r2SCAN predicts that Ge6ScV6 (space group P6/mmm) has an average Bader volume per Sc atom of 11.1 Å³, an average Bader volume per V atom of 11.1 Å³ and an average Bader volume per Ge atom of 19.5 Å³.
HSE06 predicts that CoW3(PO4)6 (space group R3) has a magnitude of the largest Co magnetic moment within atomic spheres of 2.66 Bohr magnetons and a magnitude of the largest W magnetic moment within atomic spheres of 0.45 Bohr magnetons.
r2SCAN gives C7Re2Sc5 (space group Cmmm) a reflectance at a wavelength of 450 nm of 43 %, a reflectance at a wavelength of 550 nm of 42 %, a reflectance at a wavelength of 633 nm of 44 % and a reflectance at a wavelength of 650 nm of 43 %.
r2SCAN+U predicts that Cr3O8Ra2Y (space group P4/mmm) has an unscreened plasma energy of the conduction electrons of 1.12 eV, a minimum unscreened plasma energy over polarizations of 0.52 eV, a first (lowest) plasmon energy of 0.53 eV, an onset of interband transitions of 1.16 eV, a width of the transparent window on the high-energy side of the plasmon of 0.63 eV and an opaque-surface solar absorptance α_sol of 83 %.
r2SCAN+rVV10 gives C10H16N2O8 (space group P-1) a G-modulus of 7.9 GPa, an E-modulus of 21.1 GPa, a Poisson's ratio (μ) of 0.34, a mass density of 1.63 g/cm^3, an inverse volume compressibility of 19.3 GPa and a universal elastic anisotropy index of 3.1.
r2SCAN+rVV10 gives LaLi2SbSe4 (space group Imma) a minimum Li–Se interatomic distance of 2.80 angstrom, a minimum Sb–Se interatomic distance of 2.89 angstrom and a minimum La–Se interatomic distance of 2.98 angstrom.
r2SCAN gives MnPS (space group P21/c) a formation energy of -0.50 eV/atom.
r2SCAN+U shifted to the HSE06 gap predicts that W(PO4)F (space group C2/c) has a computed absorption threshold measured from the band-gap energy of 0.17 eV, a photon energy at which the direct absorption coefficient reaches 10 μm⁻¹ of 4.06 eV, an optical absorption coefficient for vertical transitions at a wavelength of 589 nm of 0.049 per μm and an ideal solar cell efficiency for a 0.5 μm thick absorber with direct absorption only of 6.5 %.
r2SCAN + spin-orbit coupling predicts that orthorhombic tellurium(VI) fluoride has a valence-band spin splitting of 0.00 meV, a k-linear spin-splitting coefficient of the valence band of 0.00 eV Å, a spin splitting Δ_CB of 0.00 meV and a CB spin-splitting coefficient α of 0.00 eV Å.
r2SCAN predicts that AuCu2La3 (space group P-3m1) has a computed band gap with SOC of 0.00 eV.
r2SCAN gives Au4Cu3Pd (space group P4/mmm) a CIELAB lightness of 83, a CIELAB a* of 1, a colour coordinate b* of 9 and a metric chroma C*_ab of 9.
r2SCAN+rVV10 predicts that Ag2PuBr6 (space group P21/c) has an occupation n_4d per Ag atom of 9.9, a DOS-weighted average of E − E_VBM over occupied Ag 4d states of -2.67 eV, an occupation n_6d per Pu atom of 2.3, an occupation n_5f per Pu atom of 5.0, a DOS-weighted average of E − E_VBM over occupied Pu 5f states of -1.82 eV and an occupation n_4p per Br atom of 5.3.